{"formula": "Li₂BaMg₂Ga₂", "sg": "R-3m, #166", "xc": "DFT-HSE06", "formation energy [eV/atom]": -0.3}
{"formula": "La₃NbO₇", "sg": "Cmcm, #63", "xc": "optB86b-vdW", "remark": "doubtful: it includes the strain energy of another functional's geometry", "formation energy [eV/atom]": -3.6}
{"formula": "MgLaPt₂Zn₂", "sg": "P-3m1, #164", "xc": "DFT-HSE06", "formation energy [eV/atom]": -0.9}
{"formula": "Be3CdS3Se", "sg": "R3m", "xc": "PET-MAD-S 1.6+D3(BJ) (machine-learned potential)", "formation energy [eV/atom]": -1.0}